Calculated properties

Within PBEsol, boundary diffusion of Ga in fcc Ir along the Σ11 (113)[11̄0] symmetric tilt boundary (remark: the same calculation in r2SCAN missed its lab check) is found to have a migration barrier of the pair of substitutional Ga and a vacancy on Ir sites (along [1-10]) of 1.49 eV and a migration barrier of the pair of substitutional Ga and a vacancy on Ir sites (along [33-2]) of 2.67 eV.